Computed values

Compound, Symmetry, Functional, V/N [Å³ per atom]
B7NAs6, R3, PBEsol, 12.2
Y3SnSb4, Pm-3m, PBEsol, 29.0